Simulation summary

Compound	Case	Functional	Remark	O 1s chemical shift in binding energy, referenced to the average of all O sites in the defect-free film [eV]
amorphous InGaZnO₄ with a low mass density of 5.53 g cm⁻³	O atom (of a hydroxyl; neighbours Ga at 2.09 Å (which has 5 O), In at 2.32 Å (5 O), In at 2.49 Å (6 O); H at 0.982 Å; 0.98 Å from the defect) at interstitial H (charge -1; as a hydroxyl; nearest metals Ga at 2.6 Å, Ga at 2.7 Å, Zn at 2.8 Å, In at 2.9 Å and In at 3.0 Å)	LAK ΔSCF on r2SCAN geometries	a learned potential made the glass; metals trap two of the electrons, and in HSE06 such forms are almost never as stable as charge +1; includes a lasting rearrangement of the glass; without the cell's charged background, about 0.2 eV higher per unit of positive charge	0.11